First-principles data

According to EV93, cubic Rb4AuCl3 (Pm-3m) has a CBM effective mass of 0.71 m_e.
At the OFR2 level, Si4Ge3C (P-43m) shows a volume of 17.9 Å³/atom.
At the HSE06 level, monoclinic YAgSe2 (C2) shows a calculated electronic band gap of 1.82 eV.
According to HSE12s, tetragonal W2IrRu (I4/mmm) has a near-Fermi-level density of states (DOS, window half-width ≈ 0.2 eV) of 0.553 states/eV per atom, a ⟨vF⟩ of 7.476 10⁵ m/s, a G_VRH of 184.7 GPa, a VRH Young's modulus of 474.5 GPa, a C11 of 510.4 GPa and a C12 of 333.0 GPa.